Calculated properties

Compound & Space group & Method & Result \\
\hline
La3As2O7Cl & P4_2/mnm, tetragonal & r²SCAN shifted to the HSE06 gap & E_onset (direct absorption, α = 1/μm) 4.81 eV; calculated excess of the optical onset over the energy gap 0.47 eV; E_onset (direct absorption, α = 10/μm) 5.04 eV; direct absorption coefficient at 589 nm 0.00 per μm; ideal solar cell efficiency for a 0.5 μm thick absorber with direct absorption only 0.0 % \\
Sc12MgAl3 & P4/mmm, tetragonal & r2SCAN & shortest Sc–Al distance 3.12 Å; dNN(Sc–Sc) 3.12 Å; shortest Sc–Mg distance 3.16 Å \\